Calculated properties

At the DFT-PBEsol level, a neutral lithium interstitial (Liᵢ) in orthorhombic ordered Sn₀.₅Si₀.₅O₂ in #65 (calculated in a cell of 24 atoms) shows a largest displacement of a host atom of 0.207 angstrom.
According to rev-vdW-DF2, a neutral oxygen interstitial (Oᵢ) in trigonal GeSb₄Te₇ (calculated in a cell of 36 atoms) has a largest displacement of a host atom of 0.497 angstrom.
At the DFT-PBE level, a neutral nitrogen self-interstitial (Nᵢ) in tetragonal NbTaN in #129 (calculated in a cell of 24 atoms) shows a largest displacement of a host atom of 0.266 angstrom.
At the DFT-r2SCAN level, a neutral aluminum self-interstitial (Alᵢ) in monoclinic Al₂Ga₄P₅N in #5 (calculated in a cell of 36 atoms) shows a largest displacement of a host atom of 0.311 angstrom.
At the DFT-PBEsol level, a neutral antimony self-interstitial (Sbᵢ) in A7 Sb (calculated in a cell of 32 atoms) shows a largest displacement of a host atom of 0.422 angstrom.
At the DFT-PBE level, a neutral O vacancy (next to 1 Ga) in ScGa2AlO6 in Cm (30-atom cell) shows a largest displacement of a host atom of 0.476 angstrom.
According to DFT-PBE, a neutral boron interstitial (Bᵢ) in hexagonal CrBe₂ in #194 (calculated in a cell of 36 atoms) (remark: doubtful) has a largest displacement of a host atom of 0.593 angstrom.
At the DFT-r2SCAN level, a neutral chromium vacancy defect (VCr) (next to 1 C) in monoclinic Cr₂Nb₂CN in #11 (calculated in a cell of 24 atoms) shows a largest displacement of a host atom of 0.091 angstrom.
At the DFT-PBE level, a neutral titanium self-interstitial (Tiᵢ) in tetragonal Ti₂TaBa₃O₉ in #123 (calculated in a cell of 30 atoms) shows a largest displacement of a host atom of 0.363 angstrom.
At the DFT-PBE level, a neutral hydrogen interstitial (Hᵢ) in monoclinic V₂ZnO₆ in #5 (calculated in a cell of 36 atoms) shows a largest displacement of a host atom of 1.114 angstrom.
At the DFT-PBE level, a neutral oxygen interstitial (Oᵢ) in rock-salt CsF in #225 (calculated in a cell of 32 atoms) shows a largest displacement of a host atom of 0.740 angstrom.
At the DFT-PBE level, a neutral Si vacancy (site 7 of 7) in Si7C5Ge2 in P1 (28-atom cell) shows a largest displacement of a host atom of 0.419 angstrom.